Simulation summary

1. Pnma ZrPtGe(001) on Pmn21 Cu3PSe4(010): r2SCAN+rVV10 with HSE06 band edges (remark: this method failed a lab check: a barrier's change between two metals on one substrate) electron Schottky barrier 0.49 eV, hole Schottky barrier 0.58 eV
2. interstitial fluorine atom at the interface of Al0.5Ga0.5As grown on (001)-oriented GaAs, 1.56×10¹⁴ per cm²: DFT-HSE06 impurity segregation energy (interface minus bulk GaAs) -0.87 eV, impurity segregation energy (interface minus bulk Al0.5Ga0.5As) -0.06 eV, E(dopant in Al0.5Ga0.5As) − E(dopant in GaAs) -0.81 eV
3. V(110) on NaF(001) (rock salt structure): r2SCAN+rVV10 (remark: this method failed a lab check: a work of adhesion's change between two substrates) W_sep 0.47 J/m^2, effective work of adhesion min(W_sep, 2γ_metal) 0.47 J/m^2, Young–Dupré contact angle 147 deg
4. Ag(110) contact to WSSe monolayer (Se side down): r2SCAN+rVV10 energy per unit area to separate the interface into unrelaxed slabs 0.668 J/m^2, interlayer distance 2.664 Å, work function Φ of the contact 4.158 eV, vacuum level (VL) shift due to the added sheet 0.470 eV